Computed values

Ca₃V₂O₈(100)/tetragonal HfO₂(001) / r2SCAN+rVV10 / work of separation W_sep 1.18 J/m² / minimum atom–atom distance between film and substrate 2.16 angstrom / interface dipole -1.19 eV